Simulation summary

[r2SCAN+D3(BJ)] high cristobalite (SiO2) (remark: doubtful): hole effective mass (harmonic mean over directions) = 1.545 m_e